β-SiC, Au_Si center, 3C polytype, charge -1, spin 1, about C3v symmetry, nucleus: Si with 4 C at 1.83 to 1.89 Å, 3.16 Å from the atom with the most spin, mean of 3 alike
functional: HSE06
remark: the ground state is unsure; the isotropic part lacks core polarization
smallest-magnitude principal value of the ²⁹Si hyperfine tensor: 8.32 MHz
middle principal silicon-29 HFC value by magnitude: 8.47 MHz
largest-magnitude principal component of A(²⁹Si): 8.96 MHz